Simulation summary

crystal & symmetry & system & method & remark & specific surface energy [J/m²] \\
\hline
Mo$_{3}$Nb$_{2}$ & #123 & (110) surface, 4.5 Å thin film & r2SCAN meta-GGA & - & 2.82 \\
CrNa$_{2}$KO$_{4}$ & #121 & (100) surface, 8.6 Å thin film & HISS & doubtful: it includes the strain energy of another functional's geometry & 0.50 \\
Ir$_{6}$NbTi$_{5}$ & #71 & (001) surface, 12.2 Å thin film & r2SCAN meta-GGA & - & 2.77 \\
Pd$_{7}$MgSb$_{2}$As$_{2}$ & #12 & (100) surface, 8.1 Å thin film & HSE06 hybrid DFT & doubtful: it includes the strain energy of another functional's geometry & 0.80 \\
Au$_{2}$La$_{3}$As$_{4}$ & #12 & (110) surface, 7.9 Å thin film & r2SCAN meta-GGA & - & 0.81 \\
NbTi$_{2}$CN$_{2}$ & #107 & (110) surface, 6.4 Å thin film & r²SCAN+SOC & - & 1.56 \\
Zn$_{4}$CdS$_{4}$Se & #119 & (100) surface, 3.9 Å thin film & r²SCAN+D4 & - & 0.50 \\
Ba2NiB2O6 & C2/m & (100) surface, 12.3 Å film & r2SCAN meta-GGA & - & 0.79 \\
Mo$_{4}$W$_{3}$Ta$_{2}$ & #164 & (11-20) surface, 4.5 Å thin film & SG4 & doubtful: it includes the strain energy of another functional's geometry & 3.27 \\
BaLi$_{2}$SiTe$_{4}$ & #121 & (100) surface, 11.2 Å thin film & r2SCAN meta-GGA & - & 0.33 \\
ZrMgO$_{3}$ & #148 & (0001) surface, 9.4 Å thin film & r²SCAN+D3(BJ)-ATM & - & 1.48 \\
Au2Ag3 & C2/m & (001) surface, 13.6 Å film & r2SCAN meta-GGA & - & 1.08 \\
ScCoFeGe2 & I-4m2 & (100) surface, 5.8 Å film & SevenNet-l3i5 (machine-learned potential) & - & 1.55 \\
Pd$_{3}$Pt$_{4}$ & #71 & (010) surface, 3.9 Å thin film & MACE-MPA-0 (machine-learned potential) & - & 1.65 \\
AlCu$_{2}$Ti & #225 & (110) surface, 6.3 Å thin film & EAM (force field) & - & 1.38 \\
PdNbZr$_{2}$ & #123 & (110) surface, 7.1 Å thin film & PET-OMAD-S (machine-learned potential) & - & 1.72 \\
Cu7Al3 & C2/m & (110) surface, 7.1 Å film & GGA-PBEsol & doubtful: the cells may differ in a second way, such as a distortion that only some of them made, so their differences needn't come from the stated change & 1.78 \\
ZrAg5 & P4/mmm & (110) surface, 4.1 Å film & r²SCAN+SOC & doubtful: it includes the strain energy of another functional's geometry & 1.20 \\
Zn$_{3}$Hg$_{2}$Se$_{4}$Te & #160 & (010) surface, 8.4 Å thin film & r²SCAN+D4 & doubtful: it includes the strain energy of another functional's geometry & 0.32 \\
Sr6MgAg & I4/mmm & (100) surface, 8.6 Å film & MACE-MPA-0 (machine-learned potential) & - & 0.32 \\
Cd$_{3}$SSe$_{2}$ & #186 & (10-10) surface, 3.7 Å thin film & DFT-LDA & doubtful: it includes the strain energy of another functional's geometry & 0.36 \\
La2PdAgGe2 & P-6m2 & (11-20) surface, 4.4 Å film & GGA-PBEsol & - & 1.22 \\
SnIn$_{8}$ & #139 & (001) surface, 7.5 Å thin film & GGA-PBEsol & - & 0.41 \\
GaNi$_{7}$As$_{2}$ & #139 & (100) surface, 5.4 Å thin film & BEEF-vdW & doubtful: it includes the strain energy of another functional's geometry & 1.48 \\